Calculated properties

With r2SCAN+rVV10, we obtain for lead copper oxide (PbCu2O2) in C2/c a density of 8.31 g/cm³, an energy above competing phases of 20 meV/atom and a cohesive energy of 4.22 eV/atom.
Measurements on Ag2HgSnS4 (Pmn21) find a band gap of 1.32 eV (wurtzite-stannite). Calculations on silver mercury tin sulfide (Ag2HgSnS4) in Pmn2_1 with hybrid DFT (HSE06) yield a calculated least direct gap of 1.03 eV and a calculated band gap with spin-orbit coupling of 1.02 eV.
Calculations on strontium magnesium fluoride (SrMgF4) in Cmc2_1 with DFT (r2SCAN) yield a shear modulus of 36 GPa and a Young's modulus of 92 GPa.
Calculations on potassium sodium gadolinium bromide (KNa2GdBr6) in R3 with hybrid DFT (HSE06) yield a calculated least direct gap of 5.55 eV and a calculated band gap with spin-orbit coupling of 5.24 eV.
Measurements on Tl4SnSe4 (P21/c) find a band gap of 1.5 eV. Calculations on Tl4SnSe4 in P21/c with hybrid DFT (HSE06) yield a calculated band gap of 1.65 eV.
Calculations on Y2MgN in Cmcm with DFT (r2SCAN) yield a net moment of 0.00 μB per atom.
Calculations on K2BaSnTe4 in I-42m with DFT (r2SCAN) yield an energy of formation of -1.16 eV per atom.
Calculations on the (001) face of niobium osmium boride (NbOsB) in Pbam with DFT (r2SCAN) yield a surface energy of 3.66 J/m².
Calculations on a (10-11)-oriented Sc4SbS3 surface in P6_3/mmc with DFT (r2SCAN) yield a surface energy of 0.95 J/m².
With perturbation theory (r2SCAN), we obtain for SrPo in Fm-3m an electronic permittivity, as AMSET was given it of 6.1.
Calculations on intermetallic MoPd7 in I4/mmm with revTPSS yield a volume of 14.6 Å³ per atom.
With r2SCAN+rVV10, we obtain for the (30-32) surface of hexagonal Pd2Ge in P-62m a work function of 4.72 eV.